First-principles data

crystal & symmetry & system & theory & remark & result \\
\hline
Hf$_5$Si$_3$ & #193 & - & LDA & - & average DOS within approximately ±0.4 eV of the Fermi level 0.500 states/eV per atom \\
Ga$_3$NiPt$_4$La$_2$ & #21 & Pb substitutional on Ga (PbGa) (5-fold site), substituted fraction x = 1/9 & GGA-PBEsol & - & average DOS within approximately ±0.4 eV of the Fermi level 0.595 states/eV per atom \\
1T-TaS2 & P-3m1 & Na substituting for Ta, 11.1% Na & rVV10 & - & average DOS within approximately ±0.4 eV of the Fermi level 0.380 states/eV per atom \\
WTaN & #129 & Zr substitutional on Ta (ZrTa), substituted fraction x = 1/8 & r²SCAN & - & average DOS within approximately ±0.4 eV of the Fermi level 0.251 states/eV per atom \\
PtAl4Ga & P4/mmm & - & r2SCAN+SOC & - & average DOS within approximately ±0.4 eV of the Fermi level 0.242 states/eV per atom \\
Ga$_2$CuV & #123 & Pd substitutional on Cu (Pd$_\text{Cu}$), substituted fraction x = 1/8 & GGA-PBEsol & - & average DOS within approximately ±0.4 eV of the Fermi level 0.459 states/eV per atom \\
Ca$_2$Sr$_5$ & #12 & neutral Sr-site vacancy (VSr) (site 3 of 3), cell size N$_{atoms}$ = 28 & GGA-PBEsol & - & average DOS within approximately ±0.4 eV of the Fermi level 1.344 states/eV per atom \\
Au$_4$Pd$_2$Ca & #139 & Cd substitutional on Pd (CdPd), substituted fraction x = 1/8 & OFR2 & - & average DOS within approximately ±0.4 eV of the Fermi level 0.320 states/eV per atom \\
AlCu$_2$S$_3$ & #9 & - & WC & - & average DOS within approximately ±0.4 eV of the Fermi level 0.510 states/eV per atom \\
Al$_5$PdY & #123 & neutral H interstitial defect (H$_\text{i}$), cell size N$_{atoms}$ = 28 & SCAN+rVV10 & - & average DOS within approximately ±0.4 eV of the Fermi level 0.275 states/eV per atom \\
AgNiS$_4$ & #13 & neutral Ni on the Ag site (NiAg), cell size N$_{atoms}$ = 24 & vdW-DF-cx & - & average DOS within approximately ±0.4 eV of the Fermi level 0.500 states/eV per atom \\
Sr2Ag3Zn4Sn & C222 & Ga substituting for Zn (site 1 of 3), 1 in 12 & SG4 & - & average DOS within approximately ±0.4 eV of the Fermi level 0.449 states/eV per atom \\
AlZn$_4$Sr$_2$Ge$_3$ & #115 & - & r2SCAN+SOC & - & average DOS within approximately ±0.4 eV of the Fermi level 0.210 states/eV per atom \\
Sc$_4$AsTe$_3$ & #139 & Br substitutional on Te (BrTe) (site 1 of 2), substituted fraction x = 1/12 & LDA & - & average DOS within approximately ±0.4 eV of the Fermi level 0.672 states/eV per atom \\
Nb5Te4 & I4/m & Al substituting for Nb (7-fold site), 20% Al & r2SCAN+SOC & - & average DOS within approximately ±0.4 eV of the Fermi level 0.510 states/eV per atom \\
MnMoV$_4$Nb$_2$ & #65 & - & GGA-PBEsol & - & average DOS within approximately ±0.4 eV of the Fermi level 1.007 states/eV per atom; mixing enthalpy with respect to Cmmm Nb$_6$MoMn and Cmmm V$_6$MoMn 41.85 meV atom⁻¹ \\
BiMoTi$_2$ & #123 & neutral Ti on the Mo site (TiMo), cell size N$_{atoms}$ = 32 & TM & - & average DOS within approximately ±0.4 eV of the Fermi level 0.765 states/eV per atom \\
NiCrCaP$_2$ & #22 & - & WC & - & average DOS within approximately ±0.4 eV of the Fermi level 0.621 states/eV per atom \\
Ga$_2$Pt$_4$Sr & #136 & neutral Sr-site vacancy (VSr), cell size N$_{atoms}$ = 28 & r²SCAN & - & average DOS within approximately ±0.4 eV of the Fermi level 0.344 states/eV per atom \\
ZrMg$_3$ & #123 & neutral native Mg interstitial (Mg$_\text{i}$), cell size N$_{atoms}$ = 32 & r2SCAN-L & - & average DOS within approximately ±0.4 eV of the Fermi level 0.576 states/eV per atom \\
cubic chromium nitride & - & Pd substitutional on Cr (PdCr), substituted fraction x = 1/16 & GGA-PBEsol & not the ground state & average DOS within approximately ±0.4 eV of the Fermi level 0.999 states/eV per atom; spin polarisation of the electronic states near the Fermi level 47.45 %; largest atomic spin magnetic moment 1.871 μ_B \\
Zr$_3$S$_2$Te$_3$Se & #1 & - & SOGGA11 & - & average DOS within approximately ±0.4 eV of the Fermi level 0.172 states/eV per atom \\
Ga$_3$NiLa$_4$ & #25 & Zr substitutional on La (ZrLa) (9-fold site), substituted fraction x = 1/16 & GGA-PBEsol & - & average DOS within approximately ±0.4 eV of the Fermi level 0.986 states/eV per atom \\
MnFe3Ni2 & C2/m & - & GGA-PBEsol & doubtful & average DOS within approximately ±0.4 eV of the Fermi level 1.091 states/eV per atom; spin polarisation of the electronic states near the Fermi level -2.17 %; modulus of rigidity (Hill average) 116.2 GPa; Hill-averaged Young's modulus 292.1 GPa; largest atomic spin magnetic moment 2.197 μ_B; Poisson's ratio ν$_H$ in the Hill approximation 0.256 \\